ZnO(0001) (wurtzite, hydroxylated, 5.6 bridging OH/nm²), surface Zn atom (bonded to 3 O, and to O of the adsorbate; 1.3 Å below the adsorbate-free surface's top heavy atom; one of 2 alike) beside the adsorbed product of the step OH* + H2O2 → OOH* + H2O, coverage 0.92 per nm² / r2SCAN ΔSCF on r2SCAN+rVV10 geometries (remark: the slab has an unscreened polarization field; the slab's own field lowers the top's lines by roughly 0.2 eV against the substrate's; the product may have lower forms) / Zn 2p3/2 binding energy shift relative to the substrate peak: 0.09 eV / initial-state Zn 2p3/2 chemical shift referenced to the substrate signal: -0.04 eV